Calculated properties

formula & symmetry & case & functional & Poisson's ratio (Hill average) & longitudinal speed of sound in a polycrystal [km/s] & transverse speed of sound in a polycrystal [km/s] & elastic Debye temperature [K] \\
\hline
LiBaCl3 & Pm-3m & - & PBE+D4 & 0.247 & 4.272 & 2.476 & 288.2 \\
Sc3PbC & Pm-3m & - & r2SCAN meta-GGA & 0.184 & 5.845 & 3.638 & 448.2 \\
Ti3AuC & Pm-3m & - & DFT (PBE) & 0.233 & 6.315 & 3.726 & 502.7 \\
vacancy-ordered double perovskite Rb2PtBr6 & - & lattice parameters set to Rb2SeBr6 values & DFT (PBE) & 0.265 & 1.777 & 1.004 & 101.2 \\